Simulation summary

Experimentally, unstrained Al5C3N (P63mc) has a density of 3.039 g/cm³ (X-ray density, X-ray diffraction). At the DFT (PBEsol) level, Al5C3N in P63/mmc (-2% uniaxial strain along [0001]) shows a unit cell dimension a of 3.343 Å, a cell length c of 20.41 Å, a mass per unit volume of 3.108 g/cm3, an average nearest-neighbor distance of 1.947 Å, a minimum distance from N to its nearest neighbors of 1.930 Å and a longest center-to-vertex distance in the N coordination polyhedron of 1.965 Å.
At the DFT (PBE) level, SnSi4C5 in R3m shows a hole effective mass (harmonic mean over directions) of 0.612 m_e.
At the DFT-LDA level, a sheet of ScSbSe3 shows an electron effective mass m* of 0.20 m_e.
At the DFT (PBE) level, TiMoNb3Ru5 in Pm (+2% [100] uniaxial strain) shows a mean atomic volume of 15.6 Å³/atom.
At the PET-OMat-S (machine-learned potential) level, V2WNb in Fm-3m (remark: without LO-TO splitting) shows a highest phonon wavenumber at q = 0 (without LO–TO splitting) of 259 cm^-1.
At the DFT (PBEsol) level, Cu2InGaSe4 in I-4 (+3% [001] uniaxial strain) shows a strain averaged over the two transverse directions of -1.155 %.
As measured, BaSe (Fm-3m) has a smallest direct gap of 3.66 eV (NaCl structure, 2 K, at X). According to GW (G₀W₀@PBEsol), rock-salt BaSe in Fm-3m has a calculated lowest direct band-gap energy E_dir of 3.461 eV.
According to DFT (PBE), ZnHgTe2 in R3m (+1% biaxial strain parallel to (0001)) (remark: without LO-TO splitting) has a highest phonon wavenumber at q = 0 (without LO–TO splitting) of 163 cm^-1.
According to r²SCAN+rVV10, Lu2Ge2O5 in P-3m1 has a hole effective mass (harmonic mean over directions) of 1.524 m_e.
At the rev-vdW-DF2 level, Cr4OSe3Cl4 in Pmm2 (on the lattice of Cr4OS3Cl4) shows a net magnetic moment μ of 1.00 μB/atom.
At the r2SCAN meta-GGA level, wolframite InNbO4 shows a calculated band-gap energy of 3.77 eV.
At the HSE06@PBE level, Si2CO6 in C2 (+2% uniaxial deformation along [010], cell otherwise fixed) shows a calculated band-gap energy of 7.94 eV.
When unstrained AlN (P63mc) is measured, the refractive index is 2.11 (at 1550 nm, 300 K). When unstrained AlN (zinc blende, F-43m) is measured, the electronic permittivity is 4.2. According to r2SCAN meta-GGA, zinc-blende AlN (+2% [001] uniaxial strain) has a lowest zone-center optical phonon frequency (negative if imaginary) of 652.5 cm^-1, an average ε∞ of 4.270, a n_avg (long-wavelength limit, mean over directions) of 2.066 and a Δn (ne − no) of -0.002.
When As (gray arsenic (α), R-3m) is measured, the density is 5.73 g/cm³. At the DFT (PBE) level, simple cubic As shows a mass per unit volume of 6.081 g/cm3, an average nearest-neighbor distance of 2.735 Å, a unit cell dimension a of 2.735 Å and an As-site bond length averaged over the 6 nearest neighbours of 2.735 Å.
At the DFT-LDA level, TaSrSe2 in P-6m2 shows a calculated band-gap energy of 0.00 eV.
At the SevenNet-0 (machine-learned potential) level, ScZrCo4 in F-43m (remark: without LO-TO splitting) shows a highest phonon wavenumber at q = 0 (without LO–TO splitting) of 294 cm^-1.